According to PBEsol, Be2MgP2 in P-3m1 (under uniaxial strain of -2.4% in the [11-20] direction) has a theoretical minimum direct band gap of 2.399 eV.